Crystal; Symmetry; Method; Cell volume per atom [Å^3/atom]
Bi2Ge2O7; I-42d, No. 122; DFT-r2SCAN; 12.1